Computed values

SCAN+rVV10 predicts that monoclinic Ba$_{4}$Te$_{3}$SeS$_{4}$ in Cm (remark: doubtful: it includes the strain energy of another functional's geometry) has a formation energy referenced to the Cmcm phases of BaSeS and BaTeS of 1.586 meV per atom.